First-principles data

| compound | system | theory | remark | 0/-2 CTL referenced to the 4H-SiC VBM [eV] |
|---|---|---|---|---|
| C occupying one Si site near the interface between (1-100)-oriented 4H-SiC and its SiO2 overlayer | at a depth of 0.3 Å in amorphous SiO2 from interface 1, with 1 C and 3 O nearest neighbors | r²SCAN | one site in one model; includes a wider rearrangement of the stack; involves a charge that breaks a bond of the interface's own; the same calculation in HSE06 missed its lab check | 2.37 |